With r²SCAN, we obtain for La2Y4Sn3O2 (I4/mmm) a magnetic moment of 0.11 μB/atom. With r²SCAN, we obtain for Co2Ni (C2/m) a saturation magnetisation μ_0M_s of 1.59 T and a DOS spin polarization at E_F of -73 %. With r²SCAN, we obtain for YAgGe (P-62m) a reflectance trough wavelength of 470 nm and a reflectance at the dip of 46 %. Calculations on MgMnTe2 (R3m) with r²SCAN+rVV10 shifted to the HSE06 gap yield a photon energy at which the direct absorption coefficient reaches 1 μm⁻¹ of 3.36 eV, a calculated optical absorption onset relative to E_g of 0.34 eV, a photon energy at which the direct absorption coefficient reaches 10 μm⁻¹ of 3.60 eV, an absorption coefficient at 589 nm from direct transitions of 0.00 per μm and a photovoltaic efficiency limit of a 0.5 μm film from direct optical transitions of 1.8 %. Calculations on K4Ag2AsP (Amm2) with r²SCAN with spin–orbit coupling yield an E_g (r2SCAN+SOC) of 1.46 eV. Calculations on AgPbOBr (P4/nmm) with r²SCAN+rVV10 yield a number of 4d electrons per silver atom in filled states of 9.9, an Ag 4d-band center vs. VBM (occupied states) of -3.67 eV, a number of 6s electrons per lead atom in filled states of 1.7, a Pb 6s-band center vs. VBM (occupied states) of -5.89 eV, a number of 6p electrons per lead atom in filled states of 1.2 and a Pb 6p-band center vs. VBM (occupied states) of -2.23 eV. With r²SCAN, we obtain for LaFeGe2 (P-1) a 45 component of the elastic stiffness tensor in Voigt notation of -0.2 GPa, a 46 component of the elastic stiffness tensor in Voigt notation of -2.2 GPa and a 56 component of the elastic stiffness tensor in Voigt notation of 3.1 GPa. Calculations on BaAg2SiTeS3 (Cm) with r²SCAN+rVV10 yield a first-neighbor distance r(Si–S) of 2.12 Å, a first-neighbor distance r(Si–Te) of 2.51 Å, a first-neighbor distance r(Ag–S) of 2.53 Å and a first-neighbor distance r(Ba–S) of 3.26 Å. Calculations on MnAuZn (P-62m) with r²SCAN yield a width of the hyperbolic region of 0.00 eV and an average interband ε₂ between 800 and 2500 nm of 42. With r²SCAN+U, we obtain for RbCrF6 (R-3) an average QTAIM atomic volume of Rb of 25.0 Å^3, an average QTAIM atomic volume of Cr of 5.7 Å^3 and an average QTAIM atomic volume of F of 14.8 Å^3. With r²SCAN+rVV10, we obtain for Cs3Ac3PaS8 (R-3m) an electron density-of-states effective mass of 0.52 m_0, a conduction-band effective DOS at room temperature of 9.4e+18 per cm³, an energy difference from the first conduction band to the next with the same spin of 0.30 eV, an energy distance to the bottom of the conduction band of opposite spin of 0.07 eV, a hole density-of-states effective mass of 9.5 m_0 and a N_v at room temperature of 7.3e+20 per cm³. Calculations on Rh2IrTe6 (C2/m) with r²SCAN yield an average QTAIM atomic volume of Rh of 18.2 Å^3, an average QTAIM atomic volume of Ir of 20.6 Å^3 and an average QTAIM atomic volume of Te of 26.7 Å^3. Calculations on La2RhIrGa4 (Amm2) with r²SCAN yield an unscreened intraband plasma energy of 3.74 eV, a minimum Drude plasma frequency over polarization directions of 3.47 eV, a lowest bulk plasmon energy of 13.80 eV, a LSPR quality factor −ε′/ε″ (λ = 633 nm) of 0.05, an α_s (opaque sample) of 43 % and a visible light transmission (VLT) through a 10 nm film of 25 %. Calculations on Ce2BeS4 (P21/m) with r²SCAN yield a formation energy per atom of -2.02 eV per atom. Calculations on Ca3Pd4P4 (Immm) with r²SCAN yield an unscreened plasma frequency of 3.72 eV, an rms Fermi velocity ⟨v_F²⟩^(1/2) of 4.60 ×10⁵ m/s, a resistivity–mean free path product (ρλ) of 17.0 ×10⁻¹⁶ Ω m², a minimum unscreened plasma frequency of 3.37 eV, a maximum plasma frequency of 4.31 eV and a resistivity scaling figure of merit ρλ for the best axis of 12.8 ×10⁻¹⁶ Ω m². With r²SCAN+rVV10, we obtain for K3Pb2US6 (C2/m) an electron density-of-states effective mass of 2.8 m_0, a conduction-band effective DOS at room temperature of 1.2e+20 per cm³, an energy difference from the first conduction band to the next with the same spin of 0.00 eV, an energy distance to the bottom of the conduction band of opposite spin of 0.32 eV, a hole density-of-states effective mass of 23 m_0 and a N_v at room temperature of 2.8e+21 per cm³.